First-principles data

PET-OMat-S (machine-learned potential) predicts that a neutral platinum-site vacancy (site 1 of 2) in Ba8Pt3Pd2 (C2/m) (26-atom host supercell, chemical potentials taken from the elemental phases) has an E_form of 1.06 eV.
PET-OMat-S+D3(BJ) (machine-learned potential) predicts that NaTe (Pbam) has an average volume per atom of 27.5 Å³/atom.
r2SCAN+SOC predicts that the BaMgAu2Zn (100) surface (I-4m2) (6.5 Å thick) (remark: doubtful: it includes the strain energy of another functional's geometry) has a surface formation energy of 0.80 J/m2.
r2SCAN predicts that a neutral interstitial hydrogen atom in Fe3Pt2Ni3 (P4mm) (simulation box of 32 atoms) has a displacement d_max of the most displaced host atom of 0.058 Å.
PBEsol gives the Ag2ZnF5 (001) surface (Cmcm) (10.6 Å thick) a surface formation energy of 0.16 J/m2.
HSE06 predicts that aluminum replacing boron in CuAl2-type Fe2B (1 out of 8) (remark: doubtful) has a net spin magnetization integrated over the cell of 41.47 μB.
AM05 gives platinum replacing palladium in PdNi4AlP (P4/mmm) (1 out of 4) a N(E) within ~0.4 eV of EF of 0.312 states/eV per atom.
HSE06 predicts that the AgAuCuSn (100) surface (P21/m) (10.2 Å thick) (remark: doubtful) has a N(E) within ~0.2 eV of EF of 0.333 states/eV per atom.